DFT results

## SiC in P3m1, No. 156, +1.5% uniaxial strain along [11-20]
Vashishta (force field) results
lowest optical phonon at the zone centre (negative if imaginary): 150.9 cm⁻¹

## BaPdH2 in R-3m
M06-2X results
calculated band gap: 3.44 eV